{"compound": "alpha-aluminum oxide", "system": "substitutional Mg on the Al site next to substitutional La on the Al site, charge 0, spin 1/2, about C1 symmetry, nucleus: O with 4 Al at 1.85 to 1.98 Å, 2.58 Å from the atom with the most spin", "method": "r2SCAN on HSE06 geometries", "remark": "in a test radical the isotropic part was over 25% off the all-electron value", "isotropic ¹⁷O HFCC [MHz]": -3.97, "uniaxial hyperfine constant b of the oxygen-17 nucleus (A∥ = a + 2b) [MHz]": -4.85}
{"compound": "baddeleyite-type hafnia", "system": "substitutional La on the Hf site next to substitutional La on the Hf site, charge -1, spin 1/2, about C1 symmetry, nucleus: O with 3 Hf at 2.05 to 2.17 Å, 2.8 Å from the atom with the most spin", "method": "DD-PBE0 on HSE06 geometries", "remark": "this charge is never the stable one", "isotropic ¹⁷O HFCC [MHz]": -6.72, "uniaxial hyperfine constant b of the oxygen-17 nucleus (A∥ = a + 2b) [MHz]": -5.90, "¹⁷O CQ [MHz]": 1.37, "integrated spin magnetization in the atom's Voronoi volume [electrons]": 0.033}
{"compound": "HfZrO4", "space_group": "Pc", "system": "Pt on Hf's site, polar orthorhombic phase, Hf and Zr in alternate (001) planes, charge +1, spin 1/2, about C1 symmetry, nucleus: O with 1 Pt at 2.03 Å, 2 Zr at 2.13 to 2.28 Å and 1 Hf at 2.47 Å, 3.16 Å from the atom with the most spin", "method": "PBEsol on HSE06 geometries", "isotropic ¹⁷O HFCC [MHz]": -6.41, "uniaxial hyperfine constant b of the oxygen-17 nucleus (A∥ = a + 2b) [MHz]": -9.83, "¹⁷O CQ [MHz]": -6.10, "integrated spin magnetization in the atom's Voronoi volume [electrons]": 0.060}
{"compound": "β-gallium(III) oxide", "system": "substitutional Li on the Ga site next to substitutional Fe on the Ga site, charge 0, spin 5/2, on the Ga site with 4 O at a mean 1.84 Å and the Ga site with 6 O at a mean 2.00 Å, about C1 symmetry, nucleus: O with 1 Li at 2.00 Å and 2 Ga at 2.01 to 2.02 Å, 4.3 Å from the atom with the most spin", "method": "r2SCAN on HSE06 geometries", "remark": "in a test radical the isotropic part was over 25% off the all-electron value", "isotropic ¹⁷O HFCC [MHz]": -19.9, "uniaxial hyperfine constant b of the oxygen-17 nucleus (A∥ = a + 2b) [MHz]": -25.1}
{"compound": "MgO", "space_group": "Fm-3m", "system": "Fe on Mg's site, charge 0, spin 2, about C2h symmetry, nucleus: O with 5 Mg at 2.06 to 2.10 Å and 1 Fe at 2.15 Å, 2.15 Å from the atom with the most spin, mean of 4 alike", "method": "r2SCAN on HSE06 geometries", "remark": "in a test radical the isotropic part was over 25% off the all-electron value", "isotropic ¹⁷O HFCC [MHz]": -11.1, "uniaxial hyperfine constant b of the oxygen-17 nucleus (A∥ = a + 2b) [MHz]": -2.03}
{"compound": "monoclinic zirconium dioxide", "space_group": "P2₁/c", "system": "substitutional N on the O site next to substitutional La on the Zr site, charge +3, spin 1/2, on the O site with 3 Zr at a mean 2.09 Å, about C1 symmetry, nucleus: O with 1 N at 1.34 Å, 2 Zr at 2.19 to 2.44 Å and 1 La at 2.40 Å, 1.34 Å from the atom with the most spin", "method": "r2SCAN on HSE06 geometries", "remark": "in a test radical the isotropic part was over 25% off the all-electron value", "isotropic ¹⁷O HFCC [MHz]": -25.3, "uniaxial hyperfine constant b of the oxygen-17 nucleus (A∥ = a + 2b) [MHz]": -27.9}